HSE gives Na_Al in zincblende aluminum phosphide in F-43m a nearest-neighbour distance d_NN of Na (neighbour: P), charge -2 of 2.54 Å and a sodium displacement from the lattice site in the -2 charge state of 0.02 Å.